| crystal | symmetry | method | remark | result |
|---|---|---|---|---|
| hexagonal Ti2ZrHf6 | P6/mmm | r²SCAN | - | magnitude of e²qQ/h at the Ti site 1.15 MHz; Ti NQR frequency ν_NQR (highest line) 0.247 MHz |
| (NH4)2Pd(C2O4)2·2H2O | P21/c | r²SCAN+rVV10 | - | C 2p orbital occupancy per atom 1.9; occupied C 2p band center relative to the valence band maximum -6.97 eV; O 2p orbital occupancy per atom 4.7; occupied O 2p band center relative to the valence band maximum -3.98 eV |
| orthorhombic Y2LiCsTe4 | Cmcm | r²SCAN+rVV10 | - | occupied Te 5p band center relative to the valence band maximum -1.72 eV |
| orthorhombic NpSr2KO5 | Immm | r²SCAN shifted to the HSE06 gap | - | direct absorption onset at α = 1 μm⁻¹ 3.92 eV; calculated blueshift of the absorption onset from the bandgap 0.67 eV; direct absorption onset at α = 10 μm⁻¹ 5.13 eV; direct absorption coefficient at 589 nm 0.00 per μm; theoretical maximum power conversion efficiency of a 0.5 μm thick solar cell from direct absorption 0.5 % |
| NaCuMgS2 | P2/c | r²SCAN | - | mean atoms-in-molecules (AIM) charge on Na 0.88 e; mean atoms-in-molecules (AIM) charge on Cu 0.21 e; mean atoms-in-molecules (AIM) charge on Mg 1.67 e; mean atoms-in-molecules (AIM) charge on S -1.38 e |
| CoTa2F12 | P-1 | r²SCAN+U+rVV10 | - | electron effective mass 40.00 m0 |
| orthorhombic Cu2La2Si | Cmmm | r²SCAN | - | unscreened Drude ħω_p 3.36 eV; minimum Drude plasma frequency over polarization directions 3.10 eV; lowest plasmon frequency 12.79 eV; solar absorptance at zero transmittance 42 %; luminous transmittance T_lum for a 10 nm thin film 23 %; width of the hyperbolic region 0.00 eV |
| monoclinic EuRuP2O8 | C2/m | HSE | - | calculated VBM–CBM gap 0.0 eV |
| tetragonal Rh8Sc | I4/mmm | r²SCAN | - | DOS at the Fermi level 1.26 per eV per atom |
| Sr2Cu2Zn3 | C2/m | r²SCAN | - | elastic constant C11 82.5 GPa; elastic constant C12 33.7 GPa; elastic constant C13 23.8 GPa; elastic constant C22 90.6 GPa; elastic constant C23 53.7 GPa; elastic constant C33 84.1 GPa |
| triclinic V4MgO10 | P-1 | r²SCAN+U | - | atomic volume 14 Å^3/atom |
| tetragonal Zn2Au4Ba | I4/mmm | r²SCAN | - | mean atoms-in-molecules (AIM) charge on Ba 1.32 e; mean atoms-in-molecules (AIM) charge on Au -0.56 e; mean atoms-in-molecules (AIM) charge on Zn 0.46 e |
| tetragonal Pt3RuU2Si4 | P-4m2 | r²SCAN | - | resistivity × MFP, worst axis 79.9 ×10⁻¹⁶ Ω m² |
| trigonal CdSr2Br6 | P-3 | r²SCAN+rVV10 | - | formation energy -1.9 eV per atom |
| WMo2O6 | P42/mnm | r²SCAN+U | - | electron DOS effective mass 0.97 m0; effective density of states in the conduction band at 300 K 2.4e+19 per cm³; energy offset of the next same-spin conduction band 0.38 eV; effective mass (holes) 2.8 m0; effective hole mass for density of states calculations 7.0 m0; valence band effective density of states Nv at 300 K 4.6e+20 per cm³ |
| triclinic C12H9ClN2O4 | P-1 | r²SCAN+rVV10 | - | average Bader volume per C atom 9.9 Å³; average Bader volume per H atom 5.5 Å³; average Bader volume per O atom 16.7 Å³; average Bader volume per N atom 14.3 Å³; average Bader volume per Cl atom 5.5 Å³ |
| trigonal ScCdLiF6 | P-31c | HSE | - | calculated minimum vertical gap between the valence and conduction bands 7.76 eV; bandgap calculated with spin–orbit coupling (SOC) 7.70 eV |
| C4H14N2O10Te2V2 | P-1 | HSE | - | calculated VBM–CBM gap 4.2 eV |
| rhombohedral FeMn3Na3S8 | R-3m | HSE | - | calculated VBM–CBM gap 0.0 eV |
| monoclinic AgLaSi2 | P21/m | r²SCAN | - | mean atoms-in-molecules (AIM) charge on La 1.46 e; mean atoms-in-molecules (AIM) charge on Ag -0.40 e; mean atoms-in-molecules (AIM) charge on Si -0.53 e |
| Ba5Ge2N6 | C2/c | HSE | - | calculated minimum vertical gap between the valence and conduction bands 2.28 eV; bandgap calculated with spin–orbit coupling (SOC) 2.26 eV |
| Na2NpO2F4 | C2/m | r²SCAN | - | formation energy relative to the convex hull 28 meV/atom; E_coh 4.84 eV per atom; crystallographic density Dx 5.15 g/cc; formation energy per atom including spin-orbit coupling -3.113 eV per atom |
| monoclinic BiY3Se6 | P21/m | r²SCAN+rVV10 | - | valence-band hole effective mass at an angle of 7° to c 0.60 m0; hole effective mass along the b axis 1.4 m0; effective mass of holes at 7° to the bc-plane normal 5.0 m0 |
| tetragonal ScY3La12 | P4/mmm | r²SCAN | - | interstitial electron count per f.u. 0.02 |
| orthorhombic Pd5NiSc2 | Pbam | r²SCAN | - | orbital-resolved DOS at EF for Sc 3d (eV⁻¹ per Sc atom) 0.35; orbital-resolved DOS at EF for Ni 3d (eV⁻¹ per Ni atom) 1.38; orbital-resolved DOS at EF for Pd 4d (eV⁻¹ per Pd atom) 0.21 |
| Rh3PdB2 | Pm | r²SCAN | - | formation energy -0.3 eV per atom |
| CuInSe2 | P-4m2 | r²SCAN+rVV10 | - | Cu 3d orbital occupancy per atom 9.8; copper 3d band centre (filled states only, Fermi level at zero) -1.86 eV; In 5s orbital occupancy per atom 1.1; indium 5s band centre (filled states only, Fermi level at zero) -6.69 eV; In 5p orbital occupancy per atom 1.6; Se 4p orbital occupancy per atom 4.7 |
| tetragonal Rh4Ni3Si | I4/mmm | r²SCAN | - | spontaneous magnetization 0.26 T; spin polarisation at the Fermi level -9 % |
| triclinic K4H5PO16S3 | P1 | r²SCAN | - | K 3p orbital occupancy per atom 6.0; occupied K 3p band center relative to the valence band maximum -10.77 eV; H 1s orbital occupancy per atom 0.4; occupied H 1s band center relative to the valence band maximum -8.22 eV; P 3p orbital occupancy per atom 1.1; occupied P 3p band center relative to the valence band maximum -6.02 eV |
| monoclinic RbVF4·2H2O | C2/c | r²SCAN+U | - | Rb 4p orbital occupancy per atom 6.0; occupied Rb 4p band center relative to the valence band maximum -9.75 eV; V 3d orbital occupancy per atom 3.0; occupied V 3d band center relative to the valence band maximum -2.22 eV; O 2p orbital occupancy per atom 5.0; occupied O 2p band center relative to the valence band maximum -5.57 eV |
| BaSr3Ag4 | Pm | r²SCAN | metallic, and in good metals electrons carry most of the heat | B/G 2.05; longitudinal wave velocity 2.99 km s⁻¹; transverse speed of sound 1.63 km s⁻¹; average elastic wave velocity vm 1.82 km s⁻¹; Debye temperature (ΘD) 169 K; lower limit of lattice thermal conductivity 0.34 W/mK |
| orthorhombic CuCo2Sc6 | Immm | r²SCAN | - | DOS at the Fermi level 0.98 per eV per atom |